amorphous Ga-Zn oxide (Ga:Zn = 5:1), Ga atom (neighbours O at 1.89, 1.90 and 1.99 Å; nearest metal Ga at 2.97 Å; 1.96 Å from the defect) with the most spin in its sphere at an O vacancy holding one H (charge 0; as H on metal; the missing O was bonded to 2 Ga and 1 Zn; nearest metals Ga at 1.9 Å, Ga at 2.0 Å, Zn at 2.3 Å, Ga at 3.2 Å and Ga at 3.3 Å) by HSE06 on r²SCAN geometries (remark: not checked against measurements; a learned potential made the glass; it may ionize in a larger cell; this method's Ga and In couplings were 30 to 70% too small in two measured radicals; the isotropic part lacks core polarization; this form is never the stable one in HSE06) -> isotropic average Tr(A)/3 of the ⁶⁹Ga hyperfine tensor 4889 MHz, ⁶⁹Ga hyperfine tensor principal component with the smallest absolute value 4805 MHz, principal ⁶⁹Ga hyperfine coupling constant of intermediate magnitude 4806 MHz, ⁶⁹Ga hyperfine principal value (largest in magnitude) 5056 MHz
amorphous ternary oxide containing indium and gallium in a mole ratio of 1 to 1, Ga atom (neighbours O at 1.86, 1.87, 1.88 and 1.94 Å; nearest metal Ga at 2.81 Å; 1.96 Å from the defect) at an O vacancy (charge +1; the missing O was bonded to 1 In and 2 Ga; nearest metals Ga at 1.9 Å, Ga at 2.0 Å, In at 2.5 Å, In at 2.9 Å and Ga at 3.2 Å) by LAK on r²SCAN geometries (remark: not checked against measurements; a learned potential made the glass; it may ionize in a larger cell; the isotropic part lacks core polarization; this form is never the stable one in HSE06) -> isotropic average Tr(A)/3 of the ⁶⁹Ga hyperfine tensor 214 MHz, ⁶⁹Ga hyperfine tensor principal component with the smallest absolute value 189 MHz, principal ⁶⁹Ga hyperfine coupling constant of intermediate magnitude 193 MHz, ⁶⁹Ga hyperfine principal value (largest in magnitude) 260 MHz
amorphous ternary oxide containing gallium and zinc in a mole ratio of 1 to 1, Ga atom (neighbours O at 1.83, 1.83, 1.85 and 1.85 Å; nearest metal Ga at 3.04 Å; 4.7 Å from the defect) at an O vacancy holding one H (charge 0; as H on metal; the missing O was bonded to 2 Ga and 1 Zn; nearest metals Ga at 1.6 Å, Ga at 2.0 Å, Zn at 2.2 Å, Ga at 3.3 Å and Ga at 3.5 Å) by r2SCAN (remark: not checked against measurements; a learned potential made the glass; it may ionize in a larger cell; this method's Ga and In couplings were 30 to 70% too small in two measured radicals; the isotropic part lacks core polarization; this form is never the stable one in HSE06) -> isotropic average Tr(A)/3 of the ⁶⁹Ga hyperfine tensor 99.0 MHz, ⁶⁹Ga hyperfine tensor principal component with the smallest absolute value 97.0 MHz, principal ⁶⁹Ga hyperfine coupling constant of intermediate magnitude 97.0 MHz, ⁶⁹Ga hyperfine principal value (largest in magnitude) 103 MHz
amorphous mixed oxide of indium, gallium and zinc in the atomic proportions 3:2:1, Ga atom (neighbours O at 1.80, 1.83 and 1.90 Å; nearest metal In at 2.95 Å; 2.37 Å from the defect) with the most spin in its sphere at an O vacancy (charge +1; the missing O was bonded to 1 In, 1 Ga and 1 Zn; nearest metals Zn at 2.1 Å, In at 2.4 Å, Ga at 2.4 Å, Ga at 2.6 Å and Zn at 3.2 Å) by LAK on r²SCAN geometries (remark: not checked against measurements; a learned potential made the glass; the isotropic part lacks core polarization; this form is never the stable one in HSE06) -> isotropic average Tr(A)/3 of the ⁶⁹Ga hyperfine tensor 1261 MHz, ⁶⁹Ga hyperfine tensor principal component with the smallest absolute value 1193 MHz, principal ⁶⁹Ga hyperfine coupling constant of intermediate magnitude 1194 MHz, ⁶⁹Ga hyperfine principal value (largest in magnitude) 1395 MHz
amorphous mixed oxide of indium, gallium and zinc in the atomic proportions 1:4:1, Ga atom (neighbours O at 1.85, 1.85 and 1.89 Å; nearest metal Ga at 2.96 Å; 1.71 Å from the defect) with the most spin in its sphere at an O vacancy (charge +1; the missing O was bonded to 1 In and 2 Ga; nearest metals Ga at 1.7 Å, Ga at 2.2 Å, In at 2.5 Å, Ga at 3.1 Å and Ga at 3.4 Å) by HSE06 on r²SCAN geometries (remark: not checked against measurements; a learned potential made the glass; this method's Ga and In couplings were 30 to 70% too small in two measured radicals; the isotropic part lacks core polarization; this form is never the stable one in HSE06) -> isotropic average Tr(A)/3 of the ⁶⁹Ga hyperfine tensor 2588 MHz, ⁶⁹Ga hyperfine tensor principal component with the smallest absolute value 2511 MHz, principal ⁶⁹Ga hyperfine coupling constant of intermediate magnitude 2515 MHz, ⁶⁹Ga hyperfine principal value (largest in magnitude) 2739 MHz
non-crystalline Ga₂O₃, Ga atom (neighbours O at 1.84, 1.87 and 1.89 Å; nearest metal Ga at 3.01 Å; 1.67 Å from the defect) with the most spin in its sphere at an O vacancy (charge +1; the missing O was bonded to 3 Ga; nearest metals Ga at 1.7 Å, Ga at 2.1 Å, Ga at 2.4 Å, Ga at 3.2 Å and Ga at 3.4 Å) by HSE06 on r²SCAN geometries (remark: not checked against measurements; a learned potential made the glass; this method's Ga and In couplings were 30 to 70% too small in two measured radicals; the isotropic part lacks core polarization; this form is never the stable one in HSE06) -> isotropic average Tr(A)/3 of the ⁶⁹Ga hyperfine tensor 3745 MHz, ⁶⁹Ga hyperfine tensor principal component with the smallest absolute value 3665 MHz, principal ⁶⁹Ga hyperfine coupling constant of intermediate magnitude 3667 MHz, ⁶⁹Ga hyperfine principal value (largest in magnitude) 3901 MHz
amorphous ternary oxide containing indium and gallium in a mole ratio of 2 to 1, Ga atom (neighbours O at 1.84, 1.88 and 1.89 Å; nearest metal Ga at 3.13 Å; 1.81 Å from the defect) with the most spin in its sphere at an O vacancy (charge +1; the missing O was bonded to 2 In and 2 Ga; nearest metals Ga at 1.8 Å, In at 2.5 Å, Ga at 2.6 Å, In at 2.8 Å and Ga at 3.4 Å) by HSE06 on r²SCAN geometries (remark: not checked against measurements; a learned potential made the glass; it may ionize in a larger cell; this method's Ga and In couplings were 30 to 70% too small in two measured radicals; the isotropic part lacks core polarization; this form is never the stable one in HSE06) -> isotropic average Tr(A)/3 of the ⁶⁹Ga hyperfine tensor 2607 MHz, ⁶⁹Ga hyperfine tensor principal component with the smallest absolute value 2536 MHz, principal ⁶⁹Ga hyperfine coupling constant of intermediate magnitude 2537 MHz, ⁶⁹Ga hyperfine principal value (largest in magnitude) 2749 MHz
amorphous mixed oxide of indium, gallium and zinc in the atomic proportions 2:1:2, Ga atom (neighbours O at 1.83, 1.88 and 1.89 Å; nearest metal Zn at 2.84 Å; 1.58 Å from the defect) with the most spin in its sphere at an O vacancy (charge +1; the missing O was bonded to 1 In and 2 Ga; nearest metals Ga at 1.6 Å, Ga at 2.0 Å, In at 2.5 Å, Zn at 3.4 Å and Zn at 3.5 Å) by LAK on r²SCAN geometries (remark: not checked against measurements; a learned potential made the glass; the structure isn't a minimum in HSE06; it may ionize in a larger cell; the isotropic part lacks core polarization; this form is never the stable one in HSE06) -> isotropic average Tr(A)/3 of the ⁶⁹Ga hyperfine tensor 2907 MHz, ⁶⁹Ga hyperfine tensor principal component with the smallest absolute value 2822 MHz, principal ⁶⁹Ga hyperfine coupling constant of intermediate magnitude 2823 MHz, ⁶⁹Ga hyperfine principal value (largest in magnitude) 3077 MHz
amorphous mixed oxide of indium, gallium and zinc in the atomic proportions 3:1:2, Ga atom (neighbours O at 1.85, 1.86 and 1.90 Å; nearest metal In at 3.03 Å; 1.81 Å from the defect) with the most spin in its sphere at an O vacancy (charge +1; the missing O was bonded to 2 In, 1 Ga and 1 Zn; nearest metals Ga at 1.8 Å, In at 2.2 Å, In at 2.6 Å, Zn at 2.7 Å and Ga at 3.7 Å) by LAK on r²SCAN geometries (remark: not checked against measurements; a learned potential made the glass; it may ionize in a larger cell; the isotropic part lacks core polarization; this form is never the stable one in HSE06) -> isotropic average Tr(A)/3 of the ⁶⁹Ga hyperfine tensor 2732 MHz, ⁶⁹Ga hyperfine tensor principal component with the smallest absolute value 2658 MHz, principal ⁶⁹Ga hyperfine coupling constant of intermediate magnitude 2658 MHz, ⁶⁹Ga hyperfine principal value (largest in magnitude) 2880 MHz
amorphous ternary oxide containing gallium and zinc in a mole ratio of 1 to 5, Ga atom (neighbours O at 1.83, 1.83 and 1.87 Å; nearest metal Zn at 2.80 Å; 1.69 Å from the defect) with the most spin in its sphere at an O vacancy (charge +1; the missing O was bonded to 1 Ga and 3 Zn; nearest metals Ga at 1.7 Å, Zn at 1.8 Å, Zn at 2.8 Å, Zn at 2.8 Å and Zn at 3.1 Å) by HSE06 on r²SCAN geometries (remark: not checked against measurements; a learned potential made the glass; this method's Ga and In couplings were 30 to 70% too small in two measured radicals; the isotropic part lacks core polarization; this form is never the stable one in HSE06) -> isotropic average Tr(A)/3 of the ⁶⁹Ga hyperfine tensor 1441 MHz, ⁶⁹Ga hyperfine tensor principal component with the smallest absolute value 1369 MHz, principal ⁶⁹Ga hyperfine coupling constant of intermediate magnitude 1373 MHz, ⁶⁹Ga hyperfine principal value (largest in magnitude) 1579 MHz
amorphous ternary oxide containing gallium and zinc in a mole ratio of 1 to 2, Ga atom (neighbours O at 1.83, 1.85 and 1.88 Å; nearest metal Zn at 2.68 Å; 3.48 Å from the defect) with the most spin in its sphere at an O vacancy holding one H (charge 0; as H on metal; the missing O was bonded to 2 Ga and 2 Zn; nearest metals Ga at 1.8 Å, Zn at 2.6 Å, Zn at 2.8 Å, Zn at 3.3 Å and Ga at 3.4 Å) by r2SCAN (remark: not checked against measurements; a learned potential made the glass; this method's Ga and In couplings were 30 to 70% too small in two measured radicals; the isotropic part lacks core polarization; this form is never the stable one in HSE06) -> isotropic average Tr(A)/3 of the ⁶⁹Ga hyperfine tensor 1427 MHz, ⁶⁹Ga hyperfine tensor principal component with the smallest absolute value 1357 MHz, principal ⁶⁹Ga hyperfine coupling constant of intermediate magnitude 1358 MHz, ⁶⁹Ga hyperfine principal value (largest in magnitude) 1565 MHz
amorphous ternary oxide containing gallium and zinc in a mole ratio of 2 to 1, Ga atom (neighbours O at 1.86, 1.89 and 1.93 Å; nearest metal Zn at 2.80 Å; 1.69 Å from the defect) with the most spin in its sphere at an O vacancy (charge +1; the missing O was bonded to 3 Ga; nearest metals Ga at 1.7 Å, Ga at 2.4 Å, Zn at 3.3 Å, Zn at 3.4 Å and Ga at 3.5 Å) by LAK on r²SCAN geometries (remark: not checked against measurements; a learned potential made the glass; the isotropic part lacks core polarization; this form is never the stable one in HSE06) -> isotropic average Tr(A)/3 of the ⁶⁹Ga hyperfine tensor 3303 MHz, ⁶⁹Ga hyperfine tensor principal component with the smallest absolute value 3224 MHz, principal ⁶⁹Ga hyperfine coupling constant of intermediate magnitude 3226 MHz, ⁶⁹Ga hyperfine principal value (largest in magnitude) 3460 MHz